Relaxed structures from a DFT study of these cases:
- tetrakis(dimethylamido)hafnium adsorbed on a full inhibitor layer of HCOOH (bound by HCOOH + OH* → CHO2* + H2O; 6.7 per nm²) on amorphous HfO2 with 6.7 OH per nm²
- the reaction [CHO2]* + Hf(NMe2)4 → NMe2* + [CHO2]Hf(NMe2)3* (Hf(NMe2)4 = tetrakis(dimethylamido)hafnium) at a full inhibitor layer of HCOOH (bound by HCOOH + OH* → CHO2* + H2O; 6.7 per nm²) on amorphous HfO2 with 6.7 OH per nm²
- tetrakis(dimethylamido)hafnium adsorbed on a full inhibitor layer of HCOOH (bound by HCOOH + OH* → CHO2* + H2O; 6.7 per nm²), less one molecule per cell, on amorphous HfO2 with 6.7 OH per nm²
- the reaction [CHO2]* + Hf(NMe2)4 → NMe2* + [CHO2]Hf(NMe2)3* (Hf(NMe2)4 = tetrakis(dimethylamido)hafnium) at a full inhibitor layer of HCOOH (bound by HCOOH + OH* → CHO2* + H2O; 6.7 per nm²), less one molecule per cell, on amorphous HfO2 with 6.7 OH per nm²
- the reaction O-H* + Hf(NMe2)4 → O-Hf(NMe2)3* + HNMe2 (Hf(NMe2)4 = tetrakis(dimethylamido)hafnium) at a full inhibitor layer of HCOOH (bound by HCOOH + OH* → CHO2* + H2O; 6.7 per nm²), less one molecule per cell, on amorphous HfO2 with 6.7 OH per nm²
- the reaction Hf(NMe2)4 → HfC8H24N4(H)* (in which the surface's O-H bond parts, with what it took from the surface in brackets; Hf(NMe2)4 = tetrakis(dimethylamido)hafnium) at a full inhibitor layer of HCOOH (bound by HCOOH + OH* → CHO2* + H2O; 6.7 per nm²), less one molecule per cell, on amorphous HfO2 with 6.7 OH per nm²

They can include metastable forms and reference structures, such as a clean host or a free molecule. Learned potentials proposed many of the starting structures, and made any amorphous part.

A slab (C16H38Hf29N4O71), relaxed in r2SCAN+rVV10 with the first 49 atoms held:
158
Lattice="11.0452 0 0 -0.3012 10.8186 0 0 0 32.5" pbc="T T F"
H 3.936 6.808 6
O 4.147 7.473 6.655
H 0.503 1.544 7.021
H 2.618 3.776 7.005
O 1.034 0.885 7.479
O 1.971 3.436 7.627
H 6.892 8.544 7.691
O 1.544 9.102 7.869
O 9.528 8.735 8.066
Hf 3.057 7.979 8.209
H 4.377 10.627 8.22
O 2.018 6.307 8.3
O 4.565 9.685 8.312
O 6.901 8.257 8.61
Hf -0.088 9.996 8.559
O 10.165 4.413 8.75
Hf 2.333 1.742 8.914
O 4.261 1.958 8.916
Hf 1.026 4.792 8.981
H 6.879 6.044 8.958
O 9.872 0.572 9.287
O 6.962 5.309 9.578
O 7.571 2.533 9.751
Hf 8.725 8.243 9.782
O 1.72 0.124 9.932
Hf 5.617 9.168 10.042
O 1.548 3.061 10.13
Hf 8.717 4.309 10.109
O 3.958 7.954 10.117
Hf 5.618 2.347 10.356
O 9.403 6.454 10.389
O 10.53 9.066 10.431
O 5.564 0.263 10.567
Hf 8.797 1.012 10.78
O 7.66 9.826 10.836
O 0.983 5.385 10.872
O 5.046 4.194 10.951
O 6.887 7.56 10.973
O 9.74 2.813 11.216
Hf 6.206 5.764 11.69
O 1.466 8.172 11.661
Hf 0.733 10.249 11.7
Hf -0.152 6.857 11.828
Hf 0.517 3.438 11.92
O 7.726 4.499 11.956
O 4.279 2.079 12.061
O 6.846 1.814 12.203
Hf 3.387 7.977 12.179
O 5.192 9.052 12.168
O 9.917 0.182 12.269
O 0.976 1.478 12.328
O 4.164 6.133 12.367
O 2.78 10.186 12.542
Hf 5.209 0.314 12.638
O 10.323 5.053 12.65
Hf 4.026 3.943 12.791
O 9.396 8.114 12.763
Hf 7.376 8.721 12.757
O 2.065 4.047 13.211
O 6.773 6.904 13.473
Hf 7.412 3.211 13.603
O 5.774 4.342 13.59
O 6.68 10.468 13.566
O 0.395 9.913 13.673
O 0.428 6.927 13.934
Hf 10.71 1.063 13.959
O -0.048 3.112 14.159
O 8.784 1.752 14.313
O 3.007 8.151 14.26
O 4.368 0.235 14.53
Hf 2.201 10.1 14.638
O 3.805 2.964 14.747
O 8.278 4.82 14.668
Hf 10.316 5.109 14.662
Hf 10.147 8.61 14.7
O 7.989 8.73 14.87
O 1.571 1.15 15.001
Hf 1.819 3.187 15.147
O 6.441 1.937 15.162
Hf 7.912 0.167 15.266
Hf 7.549 6.686 15.33
O 9.609 10.54 15.363
Hf 1.872 6.96 15.482
O 1.104 5.064 15.624
O 9.558 6.832 15.558
O 0.962 8.775 15.808
Hf 4.682 1.587 15.924
O 3.566 5.979 16.039
O 5.9 9.914 16.226
O 5.68 7.673 16.295
O 6.341 5.227 16.391
O 9.85 4.069 16.633
C 5.325 8.863 16.559
O 2.979 10.729 16.709
O 0.621 2.795 16.98
H 7.662 3.778 17.015
O 3.352 2.882 17.187
C 6.702 4.276 17.193
H 4.42 8.964 17.168
O 7.871 0.829 17.336
C 10.564 3.3 17.316
O 7.949 7.176 17.548
Hf 4.613 5.878 17.591
O 1.47 7.057 17.68
O 5.726 1.306 17.814
H 1.454 9.942 17.788
C 2.341 10.588 17.83
C 6.928 1.124 18.12
O 5.934 4.027 18.132
H 10.298 10.753 18.104
H 10.185 3.021 18.313
C 3.035 3.362 18.322
O 3.317 4.544 18.643
C 7.332 7.169 18.63
C 2.205 7.295 18.648
O 3.488 7.302 18.608
O 6.155 6.74 18.822
O 3.005 0.298 18.877
C 10.752 0.292 19.137
H 0.269 1.228 19.069
H 2.504 2.739 19.056
H 10.352 8.399 19.088
H 7.19 1.235 19.183
H 9.749 0.527 19.537
H 7.848 7.57 19.514
H 1.758 7.531 19.62
N 0.107 10.16 19.965
H 4.997 8.652 20.142
C 10.437 8.912 20.062
H 4.709 10.398 20.144
H 4.55 1.788 20.263
H 9.41 9.062 20.439
H -0.113 8.234 20.765
C 4.641 9.493 20.753
H 4.109 3.395 20.85
Hf 1.809 10.7 21.01
C 4.058 2.32 21.083
N 2.685 1.875 21.241
N 3.281 9.277 21.209
H 3.446 7.17 21.372
H 5.34 9.602 21.599
H 1.915 3.784 21.735
H 4.659 2.173 21.995
C 3.183 8.054 21.977
C 1.968 2.76 22.14
H 0.946 2.408 22.298
H 9.941 10.332 22.334
H 2.17 7.922 22.361
H 3.868 8.059 22.839
N 0.922 10.419 22.838
H 2.448 2.833 23.129
C 10.579 10.325 23.218
H 2.825 10.565 23.726
H 10.368 9.405 23.787
H 10.576 0.349 23.861
C 1.773 10.464 24.011
H 1.684 9.549 24.619
H 1.823 0.494 24.665

A slab (C16H38Hf29N4O71), relaxed in r2SCAN+rVV10 with the first 49 atoms held:
158
Lattice="11.0452 0 0 -0.3012 10.8186 0 0 0 32.5" pbc="T T F"
H 3.936 6.808 6
O 4.147 7.473 6.655
H 0.503 1.544 7.021
H 2.618 3.776 7.005
O 1.034 0.885 7.479
O 1.971 3.436 7.627
H 6.892 8.544 7.691
O 1.544 9.102 7.869
O 9.528 8.735 8.066
Hf 3.057 7.979 8.209
H 4.377 10.627 8.22
O 2.018 6.307 8.3
O 4.565 9.685 8.312
O 6.901 8.257 8.61
Hf -0.088 9.996 8.559
O 10.165 4.413 8.75
Hf 2.333 1.742 8.914
O 4.261 1.958 8.916
Hf 1.026 4.792 8.981
H 6.879 6.044 8.958
O 9.872 0.572 9.287
O 6.962 5.309 9.578
O 7.571 2.533 9.751
Hf 8.725 8.243 9.782
O 1.72 0.124 9.932
Hf 5.617 9.168 10.042
O 1.548 3.061 10.13
Hf 8.717 4.309 10.109
O 3.958 7.954 10.117
Hf 5.618 2.347 10.356
O 9.403 6.454 10.389
O 10.53 9.066 10.431
O 5.564 0.263 10.567
Hf 8.797 1.012 10.78
O 7.66 9.826 10.836
O 0.983 5.385 10.872
O 5.046 4.194 10.951
O 6.887 7.56 10.973
O 9.74 2.813 11.216
Hf 6.206 5.764 11.69
O 1.466 8.172 11.661
Hf 0.733 10.249 11.7
Hf -0.152 6.857 11.828
Hf 0.517 3.438 11.92
O 7.726 4.499 11.956
O 4.279 2.079 12.061
O 6.846 1.814 12.203
Hf 3.387 7.977 12.179
O 5.192 9.052 12.168
O 9.919 0.181 12.268
O 0.978 1.478 12.33
O 4.164 6.134 12.368
O 2.778 10.183 12.541
Hf 5.215 0.317 12.639
O 10.323 5.055 12.657
Hf 4.026 3.944 12.785
O 9.396 8.116 12.764
Hf 7.378 8.721 12.757
O 2.065 4.051 13.203
O 6.781 6.901 13.471
Hf 7.411 3.211 13.61
O 5.772 4.345 13.592
O 6.681 10.465 13.569
O 0.395 9.911 13.674
O 0.421 6.934 13.941
Hf 10.71 1.06 13.958
O -0.048 3.111 14.159
O 8.787 1.752 14.31
O 3.009 8.147 14.262
O 4.367 0.243 14.523
Hf 2.205 10.102 14.631
O 3.799 2.973 14.744
O 8.273 4.812 14.688
Hf 10.312 5.11 14.669
Hf 10.145 8.608 14.702
O 7.991 8.732 14.868
O 1.573 1.149 15.001
O 6.444 1.939 15.147
Hf 1.816 3.188 15.136
Hf 7.914 0.169 15.268
Hf 7.539 6.686 15.333
O 9.61 10.541 15.363
Hf 1.869 6.967 15.492
O 1.112 5.065 15.613
O 9.551 6.829 15.568
O 0.971 8.781 15.814
Hf 4.686 1.604 15.917
O 3.552 6.025 16.132
O 5.695 7.689 16.206
O 5.887 9.937 16.24
O 6.33 5.246 16.453
C 5.293 8.862 16.451
O 9.876 4.039 16.639
O 2.993 10.756 16.703
H 4.31 8.931 16.933
O 0.665 2.79 16.989
H 7.712 3.872 17.116
O 3.438 2.958 17.198
O 7.869 0.854 17.329
C 10.591 3.268 17.317
C 6.752 4.368 17.309
O 7.926 7.246 17.546
Hf 4.606 5.924 17.676
O 1.396 7.026 17.681
O 5.739 1.4 17.802
H 1.669 9.724 17.827
C 2.37 10.566 17.821
H 10.412 9.77 18.003
C 6.941 1.208 18.105
H 10.204 2.957 18.301
O 6.042 4.175 18.304
H 0.291 0.555 18.416
C 3.111 3.37 18.352
C 7.278 7.365 18.6
O 3.39 4.533 18.742
C 2.092 7.222 18.685
O 3.377 7.268 18.697
O 2.845 0.446 18.817
O 6.087 6.968 18.801
C 10.546 10.488 18.83
H 2.566 2.712 19.039
H 9.531 10.793 19.139
H 7.215 1.372 19.157
H 4.375 9.597 19.315
H 7.769 7.854 19.454
H 1.595 7.38 19.649
H 10.37 8.026 19.688
N 0.235 9.921 19.946
H 5.711 10.289 20.247
H 0.502 3.538 20.345
C 4.765 9.723 20.325
H 10.791 1.94 20.527
C 10.533 8.795 20.465
H 5.026 8.722 20.7
H 9.53 9.098 20.818
Hf 2.107 0.058 20.98
C 0.425 2.654 21.004
N 1.717 2.054 21.245
N 3.818 10.399 21.176
H 2.762 3.897 21.325
H 0.001 8.332 21.309
H -0.051 2.997 21.937
C 2.615 2.976 21.91
H 3.597 2.521 22.057
H 5.583 0.575 22.339
C 4.437 10.695 22.455
N 1.282 10.054 22.788
H 2.23 3.277 22.897
H 2.709 8.522 22.851
H 4.835 9.79 22.941
H -0.005 0.589 23.039
H 4.02 0.326 23.147
H 1.097 8.038 23.413
C 1.828 8.865 23.398
H 10.359 9.743 23.516
C 0.108 10.507 23.502
H 2.124 9.037 24.445
H 0.337 10.75 24.552

A slab (C16H38Hf29N4O71), relaxed in r2SCAN+rVV10 with the first 49 atoms held:
158
Lattice="11.0452 0 0 -0.3012 10.8186 0 0 0 32.5" pbc="T T F"
H 3.936 6.808 6
O 4.147 7.473 6.655
H 0.503 1.544 7.021
H 2.618 3.776 7.005
O 1.034 0.885 7.479
O 1.971 3.436 7.627
H 6.892 8.544 7.691
O 1.544 9.102 7.869
O 9.528 8.735 8.066
Hf 3.057 7.979 8.209
H 4.377 10.627 8.22
O 2.018 6.307 8.3
O 4.565 9.685 8.312
O 6.901 8.257 8.61
Hf -0.088 9.996 8.559
O 10.165 4.413 8.75
Hf 2.333 1.742 8.914
O 4.261 1.958 8.916
Hf 1.026 4.792 8.981
H 6.879 6.044 8.958
O 9.872 0.572 9.287
O 6.962 5.309 9.578
O 7.571 2.533 9.751
Hf 8.725 8.243 9.782
O 1.72 0.124 9.932
Hf 5.617 9.168 10.042
O 1.548 3.061 10.13
Hf 8.717 4.309 10.109
O 3.958 7.954 10.117
Hf 5.618 2.347 10.356
O 9.403 6.454 10.389
O 10.53 9.066 10.431
O 5.564 0.263 10.567
Hf 8.797 1.012 10.78
O 7.66 9.826 10.836
O 0.983 5.385 10.872
O 5.046 4.194 10.951
O 6.887 7.56 10.973
O 9.74 2.813 11.216
Hf 6.206 5.764 11.69
O 1.466 8.172 11.661
Hf 0.733 10.249 11.7
Hf -0.152 6.857 11.828
Hf 0.517 3.438 11.92
O 7.726 4.499 11.956
O 4.279 2.079 12.061
O 6.846 1.814 12.203
Hf 3.387 7.977 12.179
O 5.192 9.052 12.168
O 9.913 0.175 12.271
O 0.971 1.476 12.319
O 4.176 6.133 12.379
O 2.792 10.183 12.549
Hf 5.193 0.312 12.653
O 10.319 5.06 12.653
Hf 7.386 8.725 12.739
Hf 4.024 3.938 12.802
O 9.411 8.107 12.766
O 2.06 4.055 13.212
O 6.791 6.906 13.462
O 6.678 10.457 13.55
Hf 7.422 3.201 13.577
O 5.776 4.327 13.631
O 0.409 9.903 13.675
Hf 10.706 1.062 13.956
O 0.43 6.914 13.954
O -0.065 3.123 14.139
O 8.786 1.764 14.32
O 2.998 8.138 14.262
O 4.363 0.259 14.545
O 8.256 4.859 14.643
O 3.785 2.964 14.726
Hf 10.308 5.118 14.67
Hf 10.168 8.618 14.705
Hf 2.215 10.115 14.66
O 8.007 8.743 14.835
O 1.559 1.14 14.967
O 6.443 1.854 15.119
Hf 1.793 3.17 15.146
Hf 7.9 0.162 15.249
Hf 7.577 6.748 15.319
O 9.612 10.541 15.353
Hf 1.884 6.962 15.509
O 9.571 6.848 15.611
O 1.096 5.056 15.675
O 0.97 8.762 15.831
Hf 4.672 1.639 15.957
O 3.581 6.062 16.14
O 5.7 7.632 16.119
O 5.898 9.871 16.224
C 5.279 8.804 16.363
H 7.435 3.497 16.49
O 9.742 4.088 16.617
C 6.586 4.142 16.709
O 2.986 10.771 16.724
O 6.761 5.41 16.833
H 4.264 8.87 16.781
O 0.408 2.661 16.873
O 5.421 3.744 16.904
O 3.003 2.744 17.076
C 10.374 3.193 17.224
O 7.905 0.816 17.319
O 7.893 7.742 17.519
Hf 4.731 5.823 17.621
H 1.334 10.145 17.709
O 5.775 1.328 17.838
O 1.631 7.178 17.791
C 2.248 10.751 17.827
C 6.99 1.188 18.105
C 2.734 3.382 18.142
H 9.931 2.823 18.166
O 3.154 4.526 18.395
C 7.22 7.843 18.541
C 2.306 7.347 18.801
O 6.067 7.295 18.762
O 2.841 0.492 18.859
H 2.084 2.89 18.873
O 3.582 7.119 18.899
H 7.302 1.422 19.134
H 7.185 3.77 19.075
H 4.844 9.515 19.133
H 7.542 5.484 19.245
H 7.596 8.448 19.379
C 6.95 4.673 19.665
N 5.508 4.947 19.66
H 1.844 7.734 19.717
H 4.967 2.884 19.807
H 6.271 10.319 19.806
C 5.276 9.909 20.054
C 4.901 3.816 20.386
H 4.647 10.755 20.356
H 2.218 5.261 20.518
H 3.853 3.995 20.61
H 7.305 4.482 20.684
Hf 5.024 6.888 20.857
N 5.374 8.907 21.089
H 5.423 3.655 21.337
C 2.123 5.705 21.511
H 1.189 6.29 21.527
H 7.867 7.448 21.54
N 3.268 6.523 21.841
H 1.989 4.883 22.233
H 6.76 10.06 22.204
H 8.368 5.926 22.299
C 5.795 9.538 22.325
N 6.283 6.329 22.359
C 7.663 6.769 22.373
H 5.066 10.293 22.656
H 2.178 7.917 23.012
C 3.035 7.231 23.088
H 5.915 8.803 23.122
H 7.906 7.311 23.3
H 3.906 7.823 23.374
H 6.651 4.574 23.485
H 4.968 5.134 23.467
C 6.006 5.467 23.488
H 2.825 6.531 23.911
H 6.185 5.984 24.444

A slab (C16H38Hf29N4O71), relaxed in r2SCAN+rVV10 with the first 49 atoms held:
158
Lattice="11.0452 0 0 -0.3012 10.8186 0 0 0 32.5" pbc="T T F"
H 3.936 6.808 6
O 4.147 7.473 6.655
H 0.503 1.544 7.021
H 2.618 3.776 7.005
O 1.034 0.885 7.479
O 1.971 3.436 7.627
H 6.892 8.544 7.691
O 1.544 9.102 7.869
O 9.528 8.735 8.066
Hf 3.057 7.979 8.209
H 4.377 10.627 8.22
O 2.018 6.307 8.3
O 4.565 9.685 8.312
O 6.901 8.257 8.61
Hf -0.088 9.996 8.559
O 10.165 4.413 8.75
Hf 2.333 1.742 8.914
O 4.261 1.958 8.916
Hf 1.026 4.792 8.981
H 6.879 6.044 8.958
O 9.872 0.572 9.287
O 6.962 5.309 9.578
O 7.571 2.533 9.751
Hf 8.725 8.243 9.782
O 1.72 0.124 9.932
Hf 5.617 9.168 10.042
O 1.548 3.061 10.13
Hf 8.717 4.309 10.109
O 3.958 7.954 10.117
Hf 5.618 2.347 10.356
O 9.403 6.454 10.389
O 10.53 9.066 10.431
O 5.564 0.263 10.567
Hf 8.797 1.012 10.78
O 7.66 9.826 10.836
O 0.983 5.385 10.872
O 5.046 4.194 10.951
O 6.887 7.56 10.973
O 9.74 2.813 11.216
Hf 6.206 5.764 11.69
O 1.466 8.172 11.661
Hf 0.733 10.249 11.7
Hf -0.152 6.857 11.828
Hf 0.517 3.438 11.92
O 7.726 4.499 11.956
O 4.279 2.079 12.061
O 6.846 1.814 12.203
Hf 3.387 7.977 12.179
O 5.192 9.052 12.168
O 9.916 0.174 12.269
O 0.973 1.477 12.319
O 4.175 6.133 12.378
O 2.794 10.182 12.55
Hf 5.192 0.311 12.653
O 10.32 5.061 12.654
Hf 7.387 8.725 12.738
Hf 4.024 3.938 12.802
O 9.411 8.107 12.764
O 2.061 4.054 13.211
O 6.795 6.905 13.458
O 6.677 10.457 13.548
Hf 7.422 3.201 13.579
O 5.776 4.33 13.63
O 0.41 9.903 13.674
Hf 10.707 1.063 13.956
O 0.429 6.916 13.958
O -0.065 3.124 14.14
O 8.787 1.765 14.317
O 2.996 8.135 14.264
O 4.362 0.262 14.545
O 8.257 4.859 14.644
O 3.788 2.967 14.728
Hf 10.31 5.121 14.672
Hf 10.168 8.616 14.703
Hf 2.216 10.114 14.66
O 8.009 8.744 14.835
O 1.56 1.14 14.966
O 6.444 1.86 15.119
Hf 1.794 3.169 15.145
Hf 7.902 0.163 15.247
Hf 7.573 6.749 15.316
O 9.613 10.542 15.351
Hf 1.884 6.968 15.52
O 9.567 6.85 15.613
O 1.103 5.058 15.673
O 0.967 8.764 15.831
Hf 4.674 1.638 15.957
O 5.708 7.649 16.091
O 3.581 6.084 16.178
O 5.896 9.887 16.224
C 5.285 8.811 16.356
H 7.424 3.507 16.48
O 9.745 4.094 16.618
C 6.576 4.149 16.713
O 2.98 10.768 16.725
O 6.742 5.417 16.828
H 4.275 8.868 16.79
O 0.407 2.662 16.872
O 5.415 3.742 16.928
O 3.002 2.739 17.071
C 10.375 3.197 17.225
O 7.915 0.81 17.318
O 7.878 7.722 17.538
Hf 4.716 5.804 17.66
H 1.324 10.117 17.689
O 5.787 1.327 17.834
O 1.616 7.186 17.803
C 2.22 10.748 17.813
C 6.998 1.169 18.107
C 2.729 3.357 18.149
H 9.933 2.828 18.168
O 3.151 4.495 18.421
C 7.207 7.813 18.561
O 2.775 0.517 18.841
C 2.277 7.323 18.828
O 6.03 7.304 18.762
H 2.075 2.854 18.868
H 7.202 3.787 19.038
O 3.535 7.041 18.958
H 5.412 9.648 19.029
H 7.303 1.366 19.145
H 7.553 5.5 19.24
H 7.604 8.38 19.418
H 5.018 2.864 19.681
C 6.982 4.675 19.658
N 5.536 4.937 19.709
H 1.805 7.727 19.734
C 5.24 10.019 20.04
H 4.435 10.758 19.973
C 4.949 3.739 20.342
H 6.151 10.558 20.366
H 3.907 3.891 20.599
H 2.268 5.397 20.577
H 7.383 4.456 20.653
Hf 5.039 6.907 20.875
N 4.925 8.952 20.953
H 5.486 3.486 21.266
C 2.296 5.561 21.656
H 1.415 6.162 21.934
H 7.308 8.769 21.951
H 2.168 4.576 22.134
N 3.532 6.19 22.073
H 3.651 10.165 22.127
N 6.605 6.809 22.182
C 4.532 9.516 22.233
H 8.58 7.568 22.266
C 7.546 7.861 22.506
H 5.339 10.128 22.668
H 6.15 4.84 22.772
H 7.886 5.213 22.759
C 6.885 5.623 22.967
H 4.286 8.736 22.955
C 3.559 6.285 23.522
H 7.525 8.102 23.581
H 4.499 6.717 23.868
H 2.736 6.909 23.905
H 3.453 5.292 23.987
H 6.851 5.846 24.045

A slab (C15H38Hf29N4O70), relaxed in r2SCAN+rVV10 with the first 49 atoms held:
156
Lattice="11.0452 0 0 -0.3012 10.8186 0 0 0 32.5" pbc="T T F"
H 3.936 6.808 6
O 4.147 7.473 6.655
H 0.503 1.544 7.021
H 2.618 3.776 7.005
O 1.034 0.885 7.479
O 1.971 3.436 7.627
H 6.892 8.544 7.691
O 1.544 9.102 7.869
O 9.528 8.735 8.066
Hf 3.057 7.979 8.209
H 4.377 10.627 8.22
O 2.018 6.307 8.3
O 4.565 9.685 8.312
O 6.901 8.257 8.61
Hf -0.088 9.996 8.559
O 10.165 4.413 8.75
Hf 2.333 1.742 8.914
O 4.261 1.958 8.916
Hf 1.026 4.792 8.981
H 6.879 6.044 8.958
O 9.872 0.572 9.287
O 6.962 5.309 9.578
O 7.571 2.533 9.751
Hf 8.725 8.243 9.782
O 1.72 0.124 9.932
Hf 5.617 9.168 10.042
O 1.548 3.061 10.13
Hf 8.717 4.309 10.109
O 3.958 7.954 10.117
Hf 5.618 2.347 10.356
O 9.403 6.454 10.389
O 10.53 9.066 10.431
O 5.564 0.263 10.567
Hf 8.797 1.012 10.78
O 7.66 9.826 10.836
O 0.983 5.385 10.872
O 5.046 4.194 10.951
O 6.887 7.56 10.973
O 9.74 2.813 11.216
Hf 6.206 5.764 11.69
O 1.466 8.172 11.661
Hf 0.733 10.249 11.7
Hf -0.152 6.857 11.828
Hf 0.517 3.438 11.92
O 7.726 4.499 11.956
O 4.279 2.079 12.061
O 6.846 1.814 12.203
Hf 3.387 7.977 12.179
O 5.192 9.052 12.168
O 9.932 0.185 12.26
O 0.988 1.478 12.327
O 4.17 6.127 12.371
O 2.785 10.187 12.538
Hf 5.219 0.314 12.643
O 10.327 5.048 12.642
Hf 4.019 3.941 12.79
O 9.383 8.114 12.769
Hf 7.366 8.699 12.773
O 2.071 4.039 13.212
O 6.754 6.893 13.493
Hf 7.445 3.188 13.595
O 5.77 4.332 13.643
O 6.693 10.456 13.565
O 0.398 9.91 13.672
O 0.418 6.928 13.92
Hf 10.729 1.059 13.953
O -0.039 3.109 14.151
O 2.982 8.154 14.248
O 8.806 1.758 14.287
O 4.385 0.216 14.528
O 8.283 4.831 14.626
Hf 2.212 10.098 14.636
Hf 10.312 5.105 14.66
Hf 10.133 8.616 14.702
O 3.812 2.985 14.762
O 7.974 8.719 14.904
O 1.584 1.146 15
O 6.438 1.905 15.044
Hf 1.805 3.183 15.163
H 5.813 4.84 15.227
Hf 7.918 0.186 15.252
Hf 7.564 6.643 15.363
O 9.606 10.545 15.357
Hf 1.828 6.971 15.468
O 1.09 5.058 15.634
O 9.581 6.831 15.561
O 0.944 8.791 15.815
Hf 4.712 1.608 15.894
O 3.526 5.997 15.91
O 6.125 5.233 16.1
O 5.943 10.067 16.387
O 5.703 7.835 16.515
O 9.819 4.089 16.61
O 3.049 10.698 16.699
O 0.566 2.777 16.95
C 5.443 9.031 16.866
O 7.948 1.108 17.234
O 3.247 2.701 17.187
C 10.513 3.301 17.284
Hf 4.716 5.975 17.362
O 7.973 6.883 17.553
O 5.867 1.826 17.722
O 1.516 7.046 17.682
H 4.709 9.15 17.67
H 1.488 9.984 17.778
C 2.42 10.562 17.822
H 10.721 0.126 18.017
C 7.099 1.685 17.954
H 10.126 3.018 18.276
C 3.246 3.319 18.288
O 3.882 4.394 18.464
O 3.572 7.331 18.511
C 2.296 7.297 18.614
C 7.471 6.592 18.656
O 6.296 6.165 18.841
H 10.388 8.482 18.8
O 3.141 0.205 18.882
H 7.464 2.111 18.901
C 10.818 0.378 19.087
H 0.355 1.306 19.137
H 2.688 2.89 19.138
H 9.8 0.593 19.455
H 8.098 6.724 19.55
H 1.89 7.521 19.608
C 10.42 8.919 19.811
N 0.115 10.156 19.857
H 9.373 9.064 20.133
H 4.748 10.288 20.246
H 4.967 8.532 20.298
H -0.183 8.18 20.487
H 4.621 1.684 20.72
H 4.089 3.356 20.924
C 4.607 9.402 20.87
Hf 1.769 10.684 20.955
N 2.573 1.885 21.155
C 3.946 2.327 21.293
H 1.69 3.8 21.349
N 3.217 9.245 21.25
H 3.318 7.138 21.45
H 0.633 2.432 21.746
C 1.662 2.797 21.811
H 5.261 9.502 21.751
C 3.038 8.036 22.026
H 9.86 10.296 22.161
H 4.285 2.325 22.342
H 1.998 7.934 22.345
N 0.814 10.429 22.755
H 1.894 2.934 22.88
H 3.665 8.033 22.931
C 10.457 10.314 23.074
H 10.239 9.397 23.646
H 10.408 0.339 23.692
H 2.678 10.58 23.722
C 1.614 10.487 23.962
H 1.64 0.524 24.598
H 1.495 9.579 24.576
